With harmonic transition-state theory on r²SCAN+rVV10//rev-vdW-DF2, we obtain for the elementary step CH₃C(CH)(O)O* + O* → CH₃C(C)(O)O* + OH* on Ir(100) (remark: the same calculation in rev-vdW-DF2 missed its lab check on barriers) a log10 of the forward rate constant in s⁻¹ (200 °C, per site at unit coverages) of 5.9, a log10 of the forward rate constant in s⁻¹ (300 °C, per site at unit coverages) of 7.2, a log10 of the forward rate constant in s⁻¹ (400 °C, per site at unit coverages) of 8.0 and a log10 of the backward rate constant in s⁻¹ (300 °C, per site at unit coverages) of 7.4.
With harmonic transition-state theory on RPBE//rev-vdW-DF2, we obtain for the reaction Mo(CH2CHCH2)Cp(CO)2* → Mo(cyclo[CCHCHCHCH])(CH2CHCH2)(CO)2* + H* on Mo(321) precovered with 10.8 H per nm² (in-plane cell area 1.67 nm²) (remark: an adsorbate's ring lies on the surface, and has nearly left its metal; the barrier may be too high, as the path starts above the reactants' lowest state; the barrier may be too low, as DFT didn't follow the whole path; may be too fast, as any rise to the separated fragments isn't counted; the reactant is unbound in this method, so this means little) a log10 of the forward rate constant in s⁻¹ (200 °C) of 11.0, a log10 of the forward rate constant in s⁻¹ (300 °C) of 11.6 and a log10 of the forward rate constant in s⁻¹ (400 °C) of 12.0.